Calculations on Zn2HfO4 [P4122] with B3LYP yield an E_form of -2.50 eV per atom. With phonons at Γ and the response to a field (r²SCAN), we obtain for ordered Mg0.5Cd0.5S [P-4m2] a static relative permittivity supplied to AMSET of 7.5 and an effective polar optical phonon energy of 40 meV. Calculations on Rb2Te3 (2 0 1) [Pnma] with DFT-r2SCAN yield a surface energy of 0.15 J/m². With r²SCAN's bands fitted to HSE06's (with spin-orbit coupling), we obtain for BeCu2SiTe4 [I-4] (temperature: 600, bands: hse06, carriers: holes, doping: 19) an Eg used (HSE06+SOC) of 1.20 eV. With Slack's formula on r²SCAN's elastic constants, we obtain for tetragonal zinc orthotitanate a Slack-model lattice thermal conductivity κL at room temperature of 2.96 W/(m·K). As measured, TaN (hexagonal, P-62m) has a cohesive energy of 7.8 eV per atom (atomization enthalpy at 298 K, thermochemical cycle). As measured, TaN (phase not stated) has a density of 13.7 g/cm³ (bulk). With DFT-r2SCAN, we obtain for θ-tantalum nitride a density of 15.03 g/cm^3, an E_hull (compound itself excluded from the hull) of 20 meV per atom, a cohesive energy of the solid of 7.67 eV per atom and a density of states at the Fermi level of 0.03 per eV per atom. Calculations on ordered In0.25Al0.75Te [P63mc] with HSEsol yield a calculated VBM–CBM gap of 1.38 eV. Calculations on HfTi2N [Cmmm] with Ziman's formula (on r²SCAN's electron-phonon coupling, with PBEsol's spin-orbit correction) yield a phonon-limited TCR at room temperature (r2SCAN, including any SOC correction) of 0.419 % per K. Calculations on Cu2NiO4 [C2/c] with Boltzmann equation in r²SCAN+U yield a relative contribution of phonon coherences to the lattice thermal conductivity at room temperature (BTE, r2SCAN+U) of 6.00 % and a mode-averaged phonon linewidth normalized by frequency at room temperature in r2SCAN with a Hubbard U correction of 2.2 %. With DFT-r2SCAN, we obtain for SnRh2As [P-6m2] a volume per atom of 17.6 Å^3/atom. Calculations on HoFeC2 [Amm2] with DFT-r2SCAN yield an E_form of -0.31 eV per atom. With r²SCAN, from the Fermi surface, we obtain for Ag4SbSe5 [I4/m] an average plasma frequency of 3.71 eV. Calculations on Mo2Ba3O9 [C2/c] with DFT-HSE06 yield a total magnetic moment per atom of 0.00 μ_B/atom. Calculations on the (111) surface of Sc3HfO [P4/mmm] with r²SCAN+rVV10 yield a work function φ of 3.91 eV. Calculations on AlCl3 (aluminum chloride) [C2/m] with r²SCAN+rVV10 yield a total magnetic moment per atom of 0.00 μ_B/atom. With rev-vdW-DF2, we obtain for SrTe2 [I4/mcm] a density of 5.53 g/cm^3 and an E_hull (compound itself excluded from the hull) of 22 meV per atom.